Simulation summary

Compound & Case & Method & Remark & Breaking Ru-C bond distance at the TS [Å] & Rigid-slab imaginary frequency at the first-order saddle point, given as a positive number [1/cm] & net atomic Bader charges summed over the adsorbate in the transition state [e] & Zero-point vibrational energy correction to the forward reaction barrier [eV] \\
\hline
reaction Ru(C2H5)Cp(CO)2* → Ru(C2H5)(CO)2* + (Cp)* on Ru(0001) precovered with 1.9 (Cp) per nm² & 1.59 nm² surface supercell & rev-vdW-DF2 & DFT didn't follow the whole path & 2.20 & 55 & -1.21 & -0.11 \\